Relaxed structures from a DFT study of the etch step (*GeH)(*Si)2Si(OH) + HF(g) + H2O(g) → (*GeH)(*Si)SiF(OH) + *SiH + H2O(g) (HF breaking the Si-Si back bond, with H2O as the proton's relay) on Si0.5Ge0.5(100), with OH on each dimer's Si and H on its Ge, on alternate sides of the row

They can include metastable forms, forms that only their symmetry keeps from distorting, and reference structures, such as a clean host or a free molecule. Many lattices were held, and may come from another functional. Learned potentials proposed many of the starting structures, and made any amorphous part.

A slab (1 F, 28 Ge, 27 H, 5 O and 28 Si atoms), relaxed in r2SCAN+rVV10 with the first 32 atoms held:
89
Lattice="11.0667 0 0 0 11.0667 0 0 0 27.5" pbc="T T F"
H 3.598 0.842 6.015
H 9.121 0.841 6.005
H 4.704 1.916 6.021
H 10.257 1.954 6.036
H 0.807 3.582 6.037
H 6.372 3.599 6.017
H 1.93 4.685 6.029
H 7.483 4.721 6.046
H 9.133 6.326 6.044
H 3.584 6.371 6
H 4.724 7.489 6.036
H 10.237 7.505 6.044
H 0.831 9.102 6.049
H 6.342 9.119 6.042
H 1.928 10.234 6.017
H 7.467 10.225 6.018
Ge 2.767 0 6.959
Ge 8.3 0 6.959
Si 0 2.767 6.959
Ge 5.533 2.767 6.959
Ge 2.767 5.533 6.959
Si 8.3 5.533 6.959
Si 0 8.3 6.959
Si 5.533 8.3 6.959
Si 1.383 1.383 8.343
Ge 6.917 1.383 8.343
Si 4.15 4.15 8.343
Ge 9.683 4.15 8.343
Si 1.383 6.917 8.343
Si 6.917 6.917 8.343
Ge 4.15 9.683 8.343
Ge 9.683 9.683 8.343
Si 2.721 2.809 9.672
Si 0.051 5.516 9.706
Ge 5.54 5.526 9.725
Ge 2.754 8.278 9.746
Si 8.256 8.304 9.688
Si 5.547 11.052 9.719
Ge -0.001 0.043 9.765
Ge 8.335 2.736 9.792
Ge 4.111 1.39 10.994
Ge 9.663 6.906 10.996
Si 1.36 4.121 11.13
Si 6.939 4.156 11.074
Si 1.395 9.7 11.068
Si 9.717 1.394 11.237
Ge 4.168 6.914 11.219
Ge 6.913 9.676 11.171
Ge 5.535 2.772 12.391
Si 8.283 5.538 12.371
Ge 11.045 8.334 12.392
Si 2.758 11.06 12.368
Si 0.037 2.755 12.582
Ge 2.73 5.482 12.6
Si 5.547 8.308 12.628
Ge 8.348 11.059 12.66
Si 1.436 1.279 13.84
Si 6.977 6.841 13.838
Si 4.095 9.767 13.819
Ge 9.633 4.218 13.869
Ge 1.301 6.966 13.923
Ge 6.844 1.44 13.972
Ge 4.21 4.085 13.961
Si 9.791 9.633 13.967
Si 4.974 0.465 15.098
Si 6.036 5.1 15.128
Si 10.553 6.013 15.149
Ge 8.813 7.756 15.103
Ge 2.295 8.854 15.107
Ge 3.231 2.187 15.151
Ge 7.763 3.35 15.195
Si 0.551 10.573 15.151
H 2.831 2.506 16.608
O 5.54 5.553 16.646
H 8.376 8.064 16.57
H 2.716 8.508 16.558
O 5.41 0.012 16.663
H 8.156 3.035 16.65
O 10.888 5.49 16.681
O 0.375 10.863 16.751
H 10.79 0.449 17.089
H 6.216 5.904 17.234
H 0.401 6.039 17.219
H 8.18 9.81 17.223
H 4.688 10.777 17.227
H 6.977 10.799 17.304
H 8.83 0.607 17.726
F 9.545 1.294 17.737
O 7.859 10.595 17.689

A slab (1 F, 28 Ge, 27 H, 5 O and 28 Si atoms), relaxed in r2SCAN+rVV10 with the first 32 atoms held:
89
Lattice="11.0667 0 0 0 11.0667 0 0 0 27.5" pbc="T T F"
H 3.598 0.842 6.015
H 9.121 0.841 6.005
H 4.704 1.916 6.021
H 10.257 1.954 6.036
H 0.807 3.582 6.037
H 6.372 3.599 6.017
H 1.93 4.685 6.029
H 7.483 4.721 6.046
H 9.133 6.326 6.044
H 3.584 6.371 6
H 4.724 7.489 6.036
H 10.237 7.505 6.044
H 0.831 9.102 6.049
H 6.342 9.119 6.042
H 1.928 10.234 6.017
H 7.467 10.225 6.018
Ge 2.767 0 6.959
Ge 8.3 0 6.959
Si 0 2.767 6.959
Ge 5.533 2.767 6.959
Ge 2.767 5.533 6.959
Si 8.3 5.533 6.959
Si 0 8.3 6.959
Si 5.533 8.3 6.959
Si 1.383 1.383 8.343
Ge 6.917 1.383 8.343
Si 4.15 4.15 8.343
Ge 9.683 4.15 8.343
Si 1.383 6.917 8.343
Si 6.917 6.917 8.343
Ge 4.15 9.683 8.343
Ge 9.683 9.683 8.343
Si 2.721 2.81 9.674
Si 0.052 5.521 9.703
Ge 5.539 5.528 9.726
Si 8.255 8.305 9.685
Si 5.538 11.056 9.716
Ge 0.005 0.035 9.767
Ge 8.339 2.736 9.784
Ge 2.751 8.276 9.757
Ge 4.095 1.377 11.001
Ge 9.654 6.902 10.996
Si 1.366 4.136 11.126
Si 6.935 4.144 11.065
Si 1.387 9.693 11.094
Si 9.736 1.408 11.224
Ge 4.173 6.913 11.231
Ge 6.899 9.669 11.154
Ge 5.53 2.763 12.383
Si 8.294 5.51 12.361
Ge 11.056 8.278 12.424
Si 2.772 11.033 12.396
Ge 8.313 0.02 12.606
Si 0.075 2.755 12.574
Ge 2.722 5.496 12.618
Si 5.537 8.329 12.643
Si 1.492 1.304 13.84
Si 6.945 6.792 13.802
Si 9.912 9.804 13.841
Ge 9.651 4.187 13.856
Si 4.064 9.732 13.871
Ge 6.834 1.432 13.963
Ge 4.211 4.078 13.952
Ge 1.372 7.032 13.993
H 9.005 9.053 14.946
Si 4.994 0.428 15.109
Si 6.035 5.061 15.128
Si 10.658 5.935 15.139
Ge 3.282 2.182 15.165
Ge 7.78 3.326 15.182
Ge 2.166 9.033 15.189
Ge 8.712 7.419 15.285
Si 0.238 11.015 15.304
F 10.166 1.179 15.58
H 8.627 0.434 16.451
H 2.749 8.504 16.543
H 2.857 2.514 16.612
H 8.17 2.996 16.64
O 5.537 5.527 16.64
O 10.998 5.405 16.67
H 8.279 7.763 16.733
O 5.462 11.055 16.657
O 8.285 10.669 16.805
O 0.444 10.659 16.911
H 7.329 10.807 16.905
H 0.59 5.906 17.162
H 6.182 5.954 17.211
H 4.806 10.563 17.165
H 10.827 11.054 17.468

A slab (1 F, 28 Ge, 27 H, 5 O and 28 Si atoms), relaxed in r2SCAN+rVV10 with the first 32 atoms held:
89
Lattice="11.0667 0 0 0 11.0667 0 0 0 27.5" pbc="T T F"
H 3.598 0.842 6.015
H 9.121 0.841 6.005
H 4.704 1.916 6.021
H 10.257 1.954 6.036
H 0.807 3.582 6.037
H 6.372 3.599 6.017
H 1.93 4.685 6.029
H 7.483 4.721 6.046
H 9.133 6.326 6.044
H 3.584 6.371 6
H 4.724 7.489 6.036
H 10.237 7.505 6.044
H 0.831 9.102 6.049
H 6.342 9.119 6.042
H 1.928 10.234 6.017
H 7.467 10.225 6.018
Ge 2.767 0 6.959
Ge 8.3 0 6.959
Si 0 2.767 6.959
Ge 5.533 2.767 6.959
Ge 2.767 5.533 6.959
Si 8.3 5.533 6.959
Si 0 8.3 6.959
Si 5.533 8.3 6.959
Si 1.383 1.383 8.343
Ge 6.917 1.383 8.343
Si 4.15 4.15 8.343
Ge 9.683 4.15 8.343
Si 1.383 6.917 8.343
Si 6.917 6.917 8.343
Ge 4.15 9.683 8.343
Ge 9.683 9.683 8.343
Si 2.725 2.801 9.675
Si 0.052 5.515 9.71
Ge 5.541 5.529 9.725
Ge 2.752 8.286 9.746
Si 8.252 8.305 9.689
Si 5.543 11.053 9.727
Ge 11.065 0.038 9.764
Ge 8.339 2.736 9.78
Ge 4.101 1.377 11.015
Ge 9.656 6.905 10.996
Si 1.363 4.113 11.128
Si 6.939 4.144 11.06
Si 1.386 9.697 11.08
Si 9.704 1.385 11.224
Ge 4.177 6.936 11.213
Ge 6.919 9.681 11.177
Ge 5.561 2.751 12.384
Si 8.287 5.519 12.359
Ge 11.02 8.332 12.409
Si 2.74 11.051 12.402
Si 0.036 2.726 12.567
Ge 2.738 5.497 12.57
Si 5.537 8.341 12.648
Ge 8.352 11.056 12.677
Ge 9.62 4.163 13.843
Si 6.976 6.83 13.811
Si 1.46 1.321 13.87
Ge 4.253 4.133 13.897
Ge 1.301 6.963 13.9
Si 4.061 9.764 13.868
Si 10.078 9.912 13.925
Ge 6.822 1.401 14.002
H 9.275 9.007 15.035
Si 4.919 0.494 15.139
Ge 3.27 2.292 15.095
Si 6.049 5.102 15.117
Si 10.632 5.892 15.126
Ge 7.754 3.32 15.191
Ge 2.284 8.784 15.168
Ge 8.749 7.439 15.294
Si 0.842 10.783 15.528
O 7.876 10.522 16.361
F 10.634 0.108 16.51
H 2.875 2.695 16.535
H 2.829 8.296 16.535
H 8.184 3.014 16.645
O 11.052 5.349 16.635
O 5.529 5.568 16.623
O 5.202 0.087 16.734
H 8.656 10.968 16.711
O 1.992 0.055 16.76
H 8.305 7.695 16.755
H 7.111 10.81 16.879
H 0.7 5.818 17.077
H 6.095 6.174 17.111
H 4.377 10.938 17.192
H 1.709 0.752 17.365

A slab (1 F, 28 Ge, 27 H, 5 O and 28 Si atoms), relaxed in r2SCAN+rVV10 with the first 32 atoms held:
89
Lattice="11.0667 0 0 0 11.0667 0 0 0 27.5" pbc="T T F"
H 3.598 0.842 6.015
H 9.121 0.841 6.005
H 4.704 1.916 6.021
H 10.257 1.954 6.036
H 0.807 3.582 6.037
H 6.372 3.599 6.017
H 1.93 4.685 6.029
H 7.483 4.721 6.046
H 9.133 6.326 6.044
H 3.584 6.371 6
H 4.724 7.489 6.036
H 10.237 7.505 6.044
H 0.831 9.102 6.049
H 6.342 9.119 6.042
H 1.928 10.234 6.017
H 7.467 10.225 6.018
Ge 2.767 0 6.959
Ge 8.3 0 6.959
Si 0 2.767 6.959
Ge 5.533 2.767 6.959
Ge 2.767 5.533 6.959
Si 8.3 5.533 6.959
Si 0 8.3 6.959
Si 5.533 8.3 6.959
Si 1.383 1.383 8.343
Ge 6.917 1.383 8.343
Si 4.15 4.15 8.343
Ge 9.683 4.15 8.343
Si 1.383 6.917 8.343
Si 6.917 6.917 8.343
Ge 4.15 9.683 8.343
Ge 9.683 9.683 8.343
Si 2.719 2.803 9.685
Si 0.059 5.494 9.714
Ge 5.539 5.533 9.722
Ge 2.751 8.294 9.747
Si 8.261 8.297 9.681
Si 5.518 11.063 9.713
Ge 0.004 0.046 9.765
Ge 8.351 2.736 9.79
Ge 4.09 1.385 11.032
Ge 9.676 6.894 10.984
Si 6.952 4.162 11.051
Si 1.399 9.72 11.083
Ge 6.881 9.672 11.118
Si 9.726 1.386 11.245
Si 1.359 4.09 11.17
Ge 4.163 6.932 11.208
Ge 5.556 2.787 12.365
Si 8.298 5.531 12.36
Ge 11.036 8.346 12.366
Si 2.746 11.05 12.447
Ge 8.272 0.002 12.576
Ge 2.719 5.519 12.59
Si 5.562 8.312 12.616
Si 0.042 2.704 12.664
Si 7.009 6.852 13.82
Si 9.624 9.572 13.822
Si 4.142 9.767 13.849
Ge 6.862 1.459 13.944
Ge 4.277 4.179 13.894
Ge 9.64 4.221 13.877
Ge 1.271 6.995 13.915
Si 1.515 1.287 14.005
H 10.559 10.465 14.549
Si 5.037 0.495 15.112
Ge 3.383 2.309 15.099
Si 6.075 5.135 15.111
Si 10.537 6.031 15.148
Ge 8.799 7.764 15.129
Ge 7.768 3.352 15.185
Ge 2.454 8.702 15.189
Si 1.347 10.758 15.833
O 8.241 11.005 16.195
H 3.049 8.126 16.501
H 2.998 2.704 16.557
H 8.162 3.014 16.638
O 5.567 5.594 16.625
H 8.355 8.115 16.567
O 5.447 0.055 16.67
O 10.908 5.507 16.678
F 11.058 10.708 16.722
H 7.445 10.959 16.744
H 9.005 10.948 16.78
O 2.469 0.094 17.001
H 6.151 6.192 17.102
H 0.382 6.094 17.216
H 4.667 10.853 17.177
H 2.431 1 17.337

A slab (1 F, 28 Ge, 27 H, 5 O and 28 Si atoms), relaxed in r2SCAN+rVV10 with the first 32 atoms held:
89
Lattice="11.0667 0 0 0 11.0667 0 0 0 27.5" pbc="T T F"
H 3.598 0.842 6.015
H 9.121 0.841 6.005
H 4.704 1.916 6.021
H 10.257 1.954 6.036
H 0.807 3.582 6.037
H 6.372 3.599 6.017
H 1.93 4.685 6.029
H 7.483 4.721 6.046
H 9.133 6.326 6.044
H 3.584 6.371 6
H 4.724 7.489 6.036
H 10.237 7.505 6.044
H 0.831 9.102 6.049
H 6.342 9.119 6.042
H 1.928 10.234 6.017
H 7.467 10.225 6.018
Ge 2.767 0 6.959
Ge 8.3 0 6.959
Si 0 2.767 6.959
Ge 5.533 2.767 6.959
Ge 2.767 5.533 6.959
Si 8.3 5.533 6.959
Si 0 8.3 6.959
Si 5.533 8.3 6.959
Si 1.383 1.383 8.343
Ge 6.917 1.383 8.343
Si 4.15 4.15 8.343
Ge 9.683 4.15 8.343
Si 1.383 6.917 8.343
Si 6.917 6.917 8.343
Ge 4.15 9.683 8.343
Ge 9.683 9.683 8.343
Si 2.72 2.814 9.672
Si 0.049 5.519 9.703
Ge 5.546 5.52 9.729
Ge 2.758 8.274 9.748
Si 8.253 8.302 9.689
Si 5.545 11.049 9.715
Ge 11.064 0.046 9.762
Ge 8.334 2.738 9.795
Ge 4.115 1.393 10.986
Ge 9.658 6.9 10.995
Si 1.363 4.137 11.129
Si 6.944 4.154 11.091
Si 1.393 9.699 11.057
Si 9.717 1.396 11.238
Ge 4.173 6.906 11.223
Ge 6.897 9.666 11.169
Si 2.761 11.06 12.35
Ge 5.533 2.763 12.397
Si 8.29 5.538 12.392
Ge 11.045 8.331 12.372
Si 0.037 2.778 12.571
Ge 2.731 5.49 12.619
Si 5.544 8.291 12.647
Ge 8.33 11.052 12.637
Si 1.445 1.301 13.799
Si 4.065 9.754 13.813
Ge 9.659 4.236 13.895
Si 6.99 6.833 13.873
Ge 1.297 6.996 13.925
Si 9.748 9.6 13.923
Ge 6.836 1.415 13.969
Ge 4.213 4.076 13.976
Si 4.984 0.394 15.11
Si 6.064 5.064 15.149
Ge 2.211 8.935 15.102
Si 0.448 10.642 15.051
Ge 3.253 2.149 15.154
Ge 7.788 3.315 15.183
Si 10.589 6.039 15.189
Ge 8.815 7.757 15.159
O 11.038 0.023 16.576
H 2.814 2.464 16.608
H 8.175 2.971 16.641
H 8.374 8.15 16.59
H 2.546 8.695 16.586
O 5.305 10.783 16.615
O 5.711 5.503 16.71
O 11.05 5.593 16.71
H 4.766 5.478 16.944
H 0.869 5.861 16.989
H 0.554 0.619 17.056
H 5.782 0.262 17.249
H 4.963 8.934 17.205
F 3.165 6.303 17.285
H 5.639 7.522 17.299
H 3.73 7.106 17.41
O 4.887 8.051 17.609

A slab (1 F, 28 Ge, 27 H, 5 O and 28 Si atoms), relaxed in r2SCAN+rVV10 with the first 32 atoms held:
89
Lattice="11.0667 0 0 0 11.0667 0 0 0 27.5" pbc="T T F"
H 3.598 0.842 6.015
H 9.121 0.841 6.005
H 4.704 1.916 6.021
H 10.257 1.954 6.036
H 0.807 3.582 6.037
H 6.372 3.599 6.017
H 1.93 4.685 6.029
H 7.483 4.721 6.046
H 9.133 6.326 6.044
H 3.584 6.371 6
H 4.724 7.489 6.036
H 10.237 7.505 6.044
H 0.831 9.102 6.049
H 6.342 9.119 6.042
H 1.928 10.234 6.017
H 7.467 10.225 6.018
Ge 2.767 0 6.959
Ge 8.3 0 6.959
Si 0 2.767 6.959
Ge 5.533 2.767 6.959
Ge 2.767 5.533 6.959
Si 8.3 5.533 6.959
Si 0 8.3 6.959
Si 5.533 8.3 6.959
Si 1.383 1.383 8.343
Ge 6.917 1.383 8.343
Si 4.15 4.15 8.343
Ge 9.683 4.15 8.343
Si 1.383 6.917 8.343
Si 6.917 6.917 8.343
Ge 4.15 9.683 8.343
Ge 9.683 9.683 8.343
Si 2.721 2.809 9.676
Si 0.055 5.51 9.702
Ge 5.54 5.529 9.723
Ge 2.76 8.277 9.744
Si 8.252 8.305 9.691
Si 5.538 11.057 9.723
Ge 0.001 0.041 9.762
Ge 8.333 2.737 9.791
Ge 4.107 1.395 11.012
Ge 9.661 6.892 10.983
Si 1.367 4.126 11.137
Si 6.935 4.157 11.073
Si 1.405 9.702 11.062
Si 9.716 1.391 11.229
Ge 4.176 6.92 11.222
Ge 6.896 9.675 11.172
Ge 5.531 2.788 12.404
Si 8.285 5.533 12.366
Ge 11.064 8.309 12.355
Si 2.758 11.054 12.387
Ge 8.326 -0.001 12.64
Si 0.032 2.755 12.572
Ge 2.745 5.492 12.609
Si 5.539 8.313 12.653
Si 1.429 1.289 13.843
Si 6.996 6.843 13.838
Ge 9.641 4.216 13.859
Ge 1.315 6.979 13.924
Si 9.762 9.586 13.885
Si 4.083 9.775 13.864
Ge 6.829 1.441 13.973
Ge 4.227 4.11 13.993
Si 4.976 0.466 15.149
Si 10.567 6.022 15.13
Ge 8.842 7.732 15.1
Ge 2.248 8.888 15.143
Si 0.443 10.583 15.073
Ge 3.239 2.194 15.153
Ge 7.767 3.349 15.195
Si 6.059 5.142 15.173
H 2.805 2.511 16.607
H 8.198 2.989 16.638
H 8.532 8.021 16.578
H 2.64 8.544 16.601
O 10.867 10.959 16.58
O 5.334 0.085 16.722
O 5.661 5.671 16.684
O 10.86 5.682 16.725
H 0.624 5.251 16.945
H 5.937 6.565 16.931
H 5.354 10.204 16.944
H 0.386 0.303 17.224
H 8.882 10.515 17.178
H 7.466 0.117 17.258
F 6.256 8.666 17.297
H 7.049 9.248 17.391
O 7.99 10.424 17.554

A slab (1 F, 28 Ge, 27 H, 5 O and 28 Si atoms), relaxed in r2SCAN+rVV10 with the first 32 atoms held:
89
Lattice="11.0667 0 0 0 11.0667 0 0 0 27.5" pbc="T T F"
H 3.598 0.842 6.015
H 9.121 0.841 6.005
H 4.704 1.916 6.021
H 10.257 1.954 6.036
H 0.807 3.582 6.037
H 6.372 3.599 6.017
H 1.93 4.685 6.029
H 7.483 4.721 6.046
H 9.133 6.326 6.044
H 3.584 6.371 6
H 4.724 7.489 6.036
H 10.237 7.505 6.044
H 0.831 9.102 6.049
H 6.342 9.119 6.042
H 1.928 10.234 6.017
H 7.467 10.225 6.018
Ge 2.767 0 6.959
Ge 8.3 0 6.959
Si 0 2.767 6.959
Ge 5.533 2.767 6.959
Ge 2.767 5.533 6.959
Si 8.3 5.533 6.959
Si 0 8.3 6.959
Si 5.533 8.3 6.959
Si 1.383 1.383 8.343
Ge 6.917 1.383 8.343
Si 4.15 4.15 8.343
Ge 9.683 4.15 8.343
Si 1.383 6.917 8.343
Si 6.917 6.917 8.343
Ge 4.15 9.683 8.343
Ge 9.683 9.683 8.343
Si 2.724 2.809 9.672
Si 0.049 5.518 9.704
Ge 5.537 5.528 9.727
Ge 2.755 8.277 9.745
Si 8.254 8.304 9.69
Si 5.549 11.049 9.719
Ge 0 0.041 9.766
Ge 8.331 2.738 9.79
Ge 4.119 1.39 10.993
Ge 9.662 6.906 10.997
Si 1.366 4.13 11.125
Si 6.936 4.156 11.076
Si 1.401 9.698 11.069
Si 9.709 1.392 11.231
Ge 4.167 6.921 11.224
Ge 6.907 9.669 11.176
Ge 5.541 2.765 12.397
Si 8.277 5.543 12.37
Ge 11.052 8.328 12.39
Si 2.78 11.048 12.365
Si 0.032 2.762 12.557
Ge 2.727 5.494 12.606
Si 5.54 8.31 12.649
Ge 8.334 11.062 12.656
Si 1.445 1.294 13.794
Ge 9.646 4.226 13.851
Si 6.991 6.851 13.853
Ge 1.293 6.969 13.942
Si 9.762 9.609 13.946
Si 4.102 9.779 13.857
Ge 6.814 1.405 13.99
Ge 4.216 4.097 13.956
Ge 3.225 2.196 15.127
Ge 7.765 3.337 15.146
Si 6.054 5.109 15.134
Ge 2.281 8.869 15.118
Si 0.523 10.588 15.05
Si 4.946 0.467 15.191
Si 10.53 6.022 15.154
Ge 8.805 7.764 15.15
H 2.771 2.528 16.572
H 8.176 3.058 16.625
H 8.391 8.104 16.594
H 2.646 8.56 16.59
O 0.112 11.043 16.624
O 10.856 5.46 16.68
O 5.727 5.668 16.658
O 5.131 0.171 16.786
H 0.829 0.363 17.141
H 5.823 10.627 17.125
H 9.644 0.329 17.3
H 8.47 1.358 17.307
H 5.39 5.035 17.3
H 10.978 6.116 17.372
O 8.788 0.548 17.732
F 7.108 9.85 17.774
H 7.811 10.552 17.764

A slab (1 F, 28 Ge, 27 H, 5 O and 28 Si atoms), relaxed in r2SCAN+rVV10 with the first 32 atoms held:
89
Lattice="11.0667 0 0 0 11.0667 0 0 0 27.5" pbc="T T F"
H 3.598 0.842 6.015
H 9.121 0.841 6.005
H 4.704 1.916 6.021
H 10.257 1.954 6.036
H 0.807 3.582 6.037
H 6.372 3.599 6.017
H 1.93 4.685 6.029
H 7.483 4.721 6.046
H 9.133 6.326 6.044
H 3.584 6.371 6
H 4.724 7.489 6.036
H 10.237 7.505 6.044
H 0.831 9.102 6.049
H 6.342 9.119 6.042
H 1.928 10.234 6.017
H 7.467 10.225 6.018
Ge 2.767 0 6.959
Ge 8.3 0 6.959
Si 0 2.767 6.959
Ge 5.533 2.767 6.959
Ge 2.767 5.533 6.959
Si 8.3 5.533 6.959
Si 0 8.3 6.959
Si 5.533 8.3 6.959
Si 1.383 1.383 8.343
Ge 6.917 1.383 8.343
Si 4.15 4.15 8.343
Ge 9.683 4.15 8.343
Si 1.383 6.917 8.343
Si 6.917 6.917 8.343
Ge 4.15 9.683 8.343
Ge 9.683 9.683 8.343
Si 2.722 2.811 9.675
Si 0.051 5.517 9.706
Ge 5.538 5.527 9.725
Ge 2.754 8.278 9.744
Si 8.255 8.303 9.691
Si 5.546 11.052 9.719
Ge 0.001 0.041 9.765
Ge 8.335 2.735 9.789
Ge 4.114 1.391 10.997
Ge 9.666 6.905 10.998
Si 1.365 4.129 11.132
Si 6.938 4.153 11.07
Si 1.398 9.698 11.067
Si 9.715 1.393 11.231
Ge 4.163 6.915 11.219
Ge 6.903 9.67 11.172
Ge 5.538 2.774 12.396
Si 8.283 5.532 12.363
Ge 11.054 8.33 12.392
Si 2.766 11.054 12.368
Si 0.037 2.759 12.568
Ge 2.73 5.494 12.615
Si 5.533 8.305 12.639
Ge 8.34 11.055 12.646
Si 1.441 1.286 13.817
Si 6.987 6.842 13.83
Si 4.08 9.763 13.843
Ge 9.642 4.218 13.857
Ge 1.301 6.979 13.949
Si 9.778 9.626 13.943
Ge 6.846 1.43 13.971
Ge 4.226 4.101 13.972
Si 4.975 0.466 15.105
Ge 3.235 2.19 15.133
Si 6.077 5.109 15.138
Si 10.535 6.019 15.144
Ge 8.81 7.761 15.097
Ge 2.247 8.897 15.139
Si 0.483 10.641 15.126
Ge 7.783 3.33 15.187
O 0.154 0.162 16.617
H 2.832 2.495 16.596
H 8.193 2.994 16.639
H 8.397 8.056 16.553
H 2.676 8.553 16.591
O 5.354 0.049 16.7
O 10.837 5.484 16.681
O 5.758 5.716 16.656
H 10.583 10.759 17.191
H 5.43 5.09 17.309
H 0.02 6.144 17.335
H 4.582 11.035 17.272
H 6.566 10.198 17.571
H 6.9 8.719 17.873
O 7.078 9.617 18.176
H 8.544 9.828 18.178
F 9.527 9.904 18.211

A slab (1 F, 28 Ge, 25 H, 4 O and 28 Si atoms), relaxed in r2SCAN+rVV10 with the first 32 atoms held:
86
Lattice="11.0667 0 0 0 11.0667 0 0 0 27.5" pbc="T T F"
H 3.598 0.842 6.015
H 9.121 0.841 6.005
H 4.704 1.916 6.021
H 10.257 1.954 6.036
H 0.807 3.582 6.037
H 6.372 3.599 6.017
H 1.93 4.685 6.029
H 7.483 4.721 6.046
H 9.133 6.326 6.044
H 3.584 6.371 6
H 4.724 7.489 6.036
H 10.237 7.505 6.044
H 0.831 9.102 6.049
H 6.342 9.119 6.042
H 1.928 10.234 6.017
H 7.467 10.225 6.018
Ge 2.767 0 6.959
Ge 8.3 0 6.959
Si 0 2.767 6.959
Ge 5.533 2.767 6.959
Ge 2.767 5.533 6.959
Si 8.3 5.533 6.959
Si 0 8.3 6.959
Si 5.533 8.3 6.959
Si 1.383 1.383 8.343
Ge 6.917 1.383 8.343
Si 4.15 4.15 8.343
Ge 9.683 4.15 8.343
Si 1.383 6.917 8.343
Si 6.917 6.917 8.343
Ge 4.15 9.683 8.343
Ge 9.683 9.683 8.343
Si 2.719 2.803 9.687
Si 0.059 5.491 9.714
Ge 5.537 5.533 9.725
Ge 2.751 8.294 9.746
Si 8.261 8.296 9.68
Si 5.513 11.065 9.71
Ge 0.003 0.048 9.766
Ge 8.351 2.738 9.789
Ge 4.084 1.38 11.035
Ge 9.675 6.892 10.984
Si 6.954 4.163 11.054
Si 1.405 9.724 11.081
Ge 6.867 9.665 11.109
Si 9.728 1.396 11.246
Si 1.356 4.086 11.173
Ge 4.155 6.929 11.212
Ge 5.547 2.792 12.363
Si 8.297 5.534 12.365
Ge 11.055 8.335 12.358
Si 2.738 11.056 12.458
Ge 8.263 11.065 12.549
Ge 2.713 5.514 12.595
Si 5.556 8.31 12.617
Si 0.049 2.701 12.679
Si 7.006 6.858 13.825
Si 9.64 9.583 13.781
Si 4.132 9.759 13.85
Ge 6.856 1.454 13.936
Ge 4.268 4.169 13.899
Ge 9.649 4.235 13.881
Ge 1.279 7 13.93
Si 1.507 1.275 14.033
H 10.532 10.51 14.512
Si 5.008 0.498 15.093
Ge 3.358 2.321 15.126
Si 6.066 5.135 15.112
Ge 8.792 7.803 15.116
Ge 7.771 3.357 15.174
Si 10.527 6.057 15.162
Ge 2.448 8.716 15.208
Si 1.357 10.772 15.903
H 3.078 8.118 16.492
H 8.34 8.207 16.539
H 3.029 2.709 16.58
H 8.156 2.995 16.628
O 5.565 5.571 16.632
O 10.863 5.53 16.694
F 11.02 10.673 16.67
O 5.22 11.021 16.67
O 2.322 0.173 17.143
H 6.142 6.164 17.124
H 3.276 11.061 17.119
H 5.701 0.545 17.26
H 0.297 6.119 17.267

A slab (1 F, 28 Ge, 25 H, 4 O and 28 Si atoms), relaxed in r2SCAN+rVV10 with the first 32 atoms held:
86
Lattice="11.0667 0 0 0 11.0667 0 0 0 27.5" pbc="T T F"
H 3.598 0.842 6.015
H 9.121 0.841 6.005
H 4.704 1.916 6.021
H 10.257 1.954 6.036
H 0.807 3.582 6.037
H 6.372 3.599 6.017
H 1.93 4.685 6.029
H 7.483 4.721 6.046
H 9.133 6.326 6.044
H 3.584 6.371 6
H 4.724 7.489 6.036
H 10.237 7.505 6.044
H 0.831 9.102 6.049
H 6.342 9.119 6.042
H 1.928 10.234 6.017
H 7.467 10.225 6.018
Ge 2.767 0 6.959
Ge 8.3 0 6.959
Si 0 2.767 6.959
Ge 5.533 2.767 6.959
Ge 2.767 5.533 6.959
Si 8.3 5.533 6.959
Si 0 8.3 6.959
Si 5.533 8.3 6.959
Si 1.383 1.383 8.343
Ge 6.917 1.383 8.343
Si 4.15 4.15 8.343
Ge 9.683 4.15 8.343
Si 1.383 6.917 8.343
Si 6.917 6.917 8.343
Ge 4.15 9.683 8.343
Ge 9.683 9.683 8.343
Si 2.721 2.803 9.686
Si 0.061 5.491 9.712
Ge 5.537 5.532 9.724
Ge 2.753 8.292 9.745
Si 8.261 8.297 9.68
Si 5.516 11.063 9.71
Ge 0.003 0.047 9.766
Ge 8.35 2.738 9.79
Ge 4.091 1.382 11.033
Ge 9.673 6.888 10.979
Si 6.953 4.161 11.057
Si 1.406 9.723 11.079
Ge 6.869 9.664 11.113
Si 9.727 1.395 11.246
Si 1.36 4.089 11.171
Ge 4.158 6.928 11.212
Ge 5.552 2.787 12.371
Si 8.298 5.535 12.366
Ge 11.055 8.33 12.35
Si 2.748 11.051 12.45
Ge 8.261 0.004 12.556
Ge 2.718 5.513 12.598
Si 5.553 8.31 12.62
Si 0.047 2.708 12.67
Si 7.008 6.857 13.826
Si 9.64 9.576 13.773
Ge 4.276 4.173 13.906
Ge 9.646 4.233 13.882
Ge 1.276 6.997 13.927
Si 4.143 9.772 13.854
Si 1.521 1.291 14.008
Ge 6.854 1.45 13.95
H 10.552 10.494 14.497
Si 5.037 0.485 15.145
Ge 3.385 2.305 15.119
Si 6.077 5.132 15.12
Ge 8.795 7.802 15.118
Ge 7.777 3.349 15.183
Si 10.527 6.054 15.159
Ge 2.452 8.717 15.193
Si 1.321 10.763 15.833
H 3.046 8.142 16.503
H 8.345 8.213 16.539
H 3 2.723 16.563
H 8.178 2.995 16.632
O 5.561 5.576 16.633
O 5.424 0.047 16.691
O 10.875 5.529 16.692
F 11.012 10.704 16.664
O 2.422 0.105 17.017
H 6.171 6.099 17.163
H 4.636 10.89 17.205
H 0.258 6.147 17.275
H 2.272 0.945 17.469
